First-principles data

pristine (100) surface of TiN, bis(ethylcyclopentadienyl)ruthenium adsorbed on a full inhibitor layer of 1-octanethiol (bound by OctSH → C8H17S* + ½ H2; 5.6 per nm²), less one molecule per cell,, lateral cell area: 1.78 nm² by transition-state theory on optB88-vdW//r²SCAN+rVV10 (remark: not checked against measurements; the reference layer relaxed to a lower form; with estimated vibrations) → log10 k_des (k_des in s⁻¹) for desorption of the intact molecule at 150 °C 10.1, log10 k_des (k_des in s⁻¹) for desorption of the intact molecule at 250 °C 11.7, log10 k_des (k_des in s⁻¹) for desorption of the intact molecule at 350 °C 12.7